Calculated properties

When an In substitutional on C in 4H-SiC (4H polytype, hexagonal (h) C site, charge +1, 2 unpaired electrons, no free-carrier scattering, 1e20 defects/cm³) is calculated with PBEsol (partly with r²SCAN force constants) + T-matrix and Boltzmann transport (remark: the same calculation in r2SCAN missed its lab check on dopants that give free carriers; the defect's scattering is probably a little low; leaves out scattering by the defect's spin or reorientation; from a small supercell, whose images affect the defect strongly; sensitive to a small gap between the defect's levels), the mean defect-induced phonon scattering rate at 2 THz is 6.1 ns⁻¹, the mean defect-induced phonon scattering rate at 3 THz is 560 ns⁻¹, the mean defect-induced phonon scattering rate at 4 THz is 66 ns⁻¹, the mean defect-induced phonon scattering rate at 6 THz is 150 ns⁻¹, the mean defect-induced phonon scattering rate at 8 THz is 190 ns⁻¹ and the mean defect-induced phonon scattering rate at 12 THz is 160 ns⁻¹.
When an As substitutional on Al in wurtzite AlN in P6₃mc (charge -2, As relaxed off the site, no free-carrier scattering, 1e20 defects/cm³) is calculated with PBEsol (partly with r²SCAN force constants) + T-matrix and Boltzmann transport (remark: the same calculation in r2SCAN missed its lab check on dopants that give free carriers; the defect's scattering is probably a little low; from a small supercell, whose images affect the defect strongly), the mean defect-induced phonon scattering rate at 2 THz is 11 ns⁻¹, the mean defect-induced phonon scattering rate at 3 THz is 130 ns⁻¹, the mean defect-induced phonon scattering rate at 4 THz is 160 ns⁻¹, the mean defect-induced phonon scattering rate at 6 THz is 220 ns⁻¹, the mean defect-induced phonon scattering rate at 8 THz is 200 ns⁻¹ and the mean defect-induced phonon scattering rate at 12 THz is 160 ns⁻¹.
When a C substitutional on Ga in α-Ga₂O₃ (charge +1, C relaxed off the site, no free-carrier scattering, 1e20 defects/cm³) is calculated with r²SCAN + T-matrix and Boltzmann transport (remark: this method missed its lab check on dopants that give free carriers; the defect's scattering is probably a little low), the mean defect-induced phonon scattering rate at 1.5 THz is 5.3 ns⁻¹, the mean defect-induced phonon scattering rate at 2 THz is 17 ns⁻¹, the mean defect-induced phonon scattering rate at 3 THz is 84 ns⁻¹, the mean defect-induced phonon scattering rate at 4 THz is 140 ns⁻¹, the mean defect-induced phonon scattering rate at 6 THz is 140 ns⁻¹ and the mean defect-induced phonon scattering rate at 8 THz is 180 ns⁻¹.
When O on N's site in wurtzite InN in P63mc (charge +1, no free-carrier scattering, 1e20 defects/cm³) is calculated with HSE06 (partly with r²SCAN force constants) + T-matrix and Boltzmann transport (remark: the same calculation in r2SCAN missed its lab check on dopants that give free carriers; the defect's scattering is probably a little low), the mean defect-induced phonon scattering rate at 0.5 THz is 0.0010 ns⁻¹, the mean defect-induced phonon scattering rate at 1 THz is 0.024 ns⁻¹, the mean defect-induced phonon scattering rate at 1.5 THz is 0.16 ns⁻¹, the mean defect-induced phonon scattering rate at 2 THz is 0.72 ns⁻¹, the mean defect-induced phonon scattering rate at 3 THz is 10 ns⁻¹ and the mean defect-induced phonon scattering rate at 4 THz is 8.7 ns⁻¹.
When a Si substitutional on Al in zinc-blende AlP (charge +1, no free-carrier scattering, 1e20 defects/cm³) is calculated with HSE06 (partly with r²SCAN force constants) + T-matrix and Boltzmann transport (remark: the same calculation in r2SCAN missed its lab check on dopants that give free carriers; the defect's scattering is probably a little low), the mean defect-induced phonon scattering rate at 1 THz is 0.012 ns⁻¹, the mean defect-induced phonon scattering rate at 1.5 THz is 0.064 ns⁻¹, the mean defect-induced phonon scattering rate at 2 THz is 0.24 ns⁻¹, the mean defect-induced phonon scattering rate at 3 THz is 2.8 ns⁻¹, the mean defect-induced phonon scattering rate at 4 THz is 16 ns⁻¹ and the mean defect-induced phonon scattering rate at 6 THz is 36 ns⁻¹.
When a Mo substitutional on B in zinc-blende BP in F-43m (charge -1, no free-carrier scattering, 1e20 defects/cm³) is calculated with PBEsol (partly with r²SCAN force constants) + T-matrix and Boltzmann transport (remark: the same calculation in r2SCAN missed its lab check on dopants that give free carriers; from a small supercell, whose images affect the defect strongly), the mean defect-induced phonon scattering rate at 1.5 THz is 0.52 ns⁻¹, the mean defect-induced phonon scattering rate at 2 THz is 2.2 ns⁻¹, the mean defect-induced phonon scattering rate at 3 THz is 56 ns⁻¹, the mean defect-induced phonon scattering rate at 4 THz is 340 ns⁻¹, the mean defect-induced phonon scattering rate at 6 THz is 110 ns⁻¹ and the mean defect-induced phonon scattering rate at 8 THz is 150 ns⁻¹.
When Sc on Mg's site in MgO in Fm-3m (charge +1, no free-carrier scattering, 1e20 defects/cm³) is calculated with HSE06 (partly with r²SCAN force constants) + T-matrix and Boltzmann transport (remark: the same calculation in r2SCAN missed its lab check on dopants that give free carriers; the defect's scattering is probably a little low), the mean defect-induced phonon scattering rate at 2 THz is 0.062 ns⁻¹, the mean defect-induced phonon scattering rate at 3 THz is 0.23 ns⁻¹, the mean defect-induced phonon scattering rate at 4 THz is 0.74 ns⁻¹, the mean defect-induced phonon scattering rate at 6 THz is 13 ns⁻¹, the mean defect-induced phonon scattering rate at 8 THz is 63 ns⁻¹ and the mean defect-induced phonon scattering rate at 12 THz is 120 ns⁻¹.
We ran HSE06 (partly with r²SCAN force constants) + T-matrix and Boltzmann transport on a C substitutional on Ga in zinc-blende GaAs (charge +1, no free-carrier scattering, 1e20 defects/cm³) (remark: the same calculation in r2SCAN missed its lab check on dopants that give free carriers; the defect's scattering is probably a little low) and found that its mean defect-induced phonon scattering rate at 0.5 THz is 0.013 ns⁻¹, its mean defect-induced phonon scattering rate at 1 THz is 0.26 ns⁻¹, its mean defect-induced phonon scattering rate at 1.5 THz is 2.3 ns⁻¹, its mean defect-induced phonon scattering rate at 2 THz is 19 ns⁻¹, its mean defect-induced phonon scattering rate at 3 THz is 73 ns⁻¹ and its mean defect-induced phonon scattering rate at 4 THz is 63 ns⁻¹.
We ran r²SCAN + T-matrix and Boltzmann transport on a S substitutional on O in B4 ZnO (neutral, 1e20 defects/cm³) (remark: this method missed its lab check) and found that its mean defect-induced phonon scattering rate at 1.5 THz is 1.3 ns⁻¹, its mean defect-induced phonon scattering rate at 2 THz is 8.7 ns⁻¹, its mean defect-induced phonon scattering rate at 3 THz is 34 ns⁻¹ and its mean defect-induced phonon scattering rate at 4 THz is 27 ns⁻¹.
We ran HSE06 (partly with r²SCAN force constants) + T-matrix and Boltzmann transport on a H interstitial defect in cubic diamond (C) (neutral, 1 unpaired electron, 1e20 defects/cm³) (remark: the same calculation in r2SCAN missed its lab check; leaves out scattering by the defect's spin or reorientation; from a small supercell, whose images affect the defect strongly) and found that its mean defect-induced phonon scattering rate at 4 THz is 0.062 ns⁻¹, its mean defect-induced phonon scattering rate at 6 THz is 0.34 ns⁻¹, its mean defect-induced phonon scattering rate at 8 THz is 1.2 ns⁻¹, its mean defect-induced phonon scattering rate at 12 THz is 10 ns⁻¹, its mean defect-induced phonon scattering rate at 16 THz is 87 ns⁻¹ and its mean defect-induced phonon scattering rate at 24 THz is 68 ns⁻¹.
We ran r²SCAN + T-matrix and Boltzmann transport on an As substitutional on Al in α-Al₂O₃ in R-3c (neutral, 1e20 defects/cm³) (remark: this method missed its lab check) and found that its mean defect-induced phonon scattering rate at 2 THz is 0.80 ns⁻¹, its mean defect-induced phonon scattering rate at 3 THz is 6.1 ns⁻¹, its mean defect-induced phonon scattering rate at 4 THz is 52 ns⁻¹, its mean defect-induced phonon scattering rate at 6 THz is 160 ns⁻¹, its mean defect-induced phonon scattering rate at 8 THz is 150 ns⁻¹ and its mean defect-induced phonon scattering rate at 12 THz is 140 ns⁻¹.
We ran PBEsol (partly with r²SCAN force constants) + T-matrix and Boltzmann transport on H on O's site in ZnInGaO4 in R3m (ordered model, (1 Ga + 3 Zn)-coordinated O site, charge +1, no free-carrier scattering, 1e20 defects/cm³) (remark: the same calculation in r2SCAN missed its lab check on dopants that give free carriers; the defect's scattering is probably a little low; the real, disordered material conducts heat much less well) and found that its mean defect-induced phonon scattering rate at 0.5 THz is 0.012 ns⁻¹, its mean defect-induced phonon scattering rate at 1 THz is 0.21 ns⁻¹, its mean defect-induced phonon scattering rate at 1.5 THz is 1.5 ns⁻¹, its mean defect-induced phonon scattering rate at 2 THz is 19 ns⁻¹, its mean defect-induced phonon scattering rate at 3 THz is 71 ns⁻¹ and its mean defect-induced phonon scattering rate at 4 THz is 49 ns⁻¹.
When Sb on B's site in BN in F-43m (neutral, 1e20 defects/cm³) is calculated with PBEsol (partly with r²SCAN force constants) + T-matrix and Boltzmann transport (remark: the same calculation in r2SCAN missed its lab check; from a small supercell, whose images affect the defect strongly), the mean defect-induced phonon scattering rate at 3 THz is 4.3 ns⁻¹, the mean defect-induced phonon scattering rate at 4 THz is 30 ns⁻¹, the mean defect-induced phonon scattering rate at 6 THz is 680 ns⁻¹, the mean defect-induced phonon scattering rate at 8 THz is 130 ns⁻¹, the mean defect-induced phonon scattering rate at 12 THz is 230 ns⁻¹ and the mean defect-induced phonon scattering rate at 16 THz is 180 ns⁻¹.
When S on Si's site in diamond cubic Si in Fd-3m (charge +1, 1 unpaired electron, no free-carrier scattering, 1e20 defects/cm³) is calculated with r²SCAN + T-matrix and Boltzmann transport (remark: this method missed its lab check on dopants that give free carriers; leaves out scattering by the defect's spin or reorientation), the mean defect-induced phonon scattering rate at 1 THz is 1.7 ns⁻¹, the mean defect-induced phonon scattering rate at 1.5 THz is 15 ns⁻¹, the mean defect-induced phonon scattering rate at 2 THz is 130 ns⁻¹, the mean defect-induced phonon scattering rate at 3 THz is 160 ns⁻¹, the mean defect-induced phonon scattering rate at 4 THz is 99 ns⁻¹ and the mean defect-induced phonon scattering rate at 6 THz is 110 ns⁻¹.
We ran r²SCAN + T-matrix and Boltzmann transport on an O interstitial defect in cubic InP in F-43m (neutral, 1e20 defects/cm³) (remark: this method missed its lab check; rough, as an atom is too loosely held to be harmonic) and found that its mean defect-induced phonon scattering rate at 0.5 THz is 0.051 ns⁻¹, its mean defect-induced phonon scattering rate at 1 THz is 31 ns⁻¹, its mean defect-induced phonon scattering rate at 1.5 THz is 26 ns⁻¹, its mean defect-induced phonon scattering rate at 2 THz is 46 ns⁻¹ and its mean defect-induced phonon scattering rate at 3 THz is 38 ns⁻¹.
We ran HSE06 (partly with r²SCAN force constants) + T-matrix and Boltzmann transport on Al on Si's site in zinc-blende GeSi in F-43m (ordered model, charge -1, no free-carrier scattering, 1e20 defects/cm³) (remark: the same calculation in r2SCAN missed its lab check on dopants that give free carriers; the change in the bonds probably reaches beyond the atoms calculated; the real, disordered material conducts heat much less well) and found that its mean defect-induced phonon scattering rate at 0.5 THz is 0.0027 ns⁻¹, its mean defect-induced phonon scattering rate at 1 THz is 0.046 ns⁻¹, its mean defect-induced phonon scattering rate at 1.5 THz is 0.28 ns⁻¹, its mean defect-induced phonon scattering rate at 2 THz is 1.4 ns⁻¹, its mean defect-induced phonon scattering rate at 3 THz is 32 ns⁻¹ and its mean defect-induced phonon scattering rate at 4 THz is 21 ns⁻¹.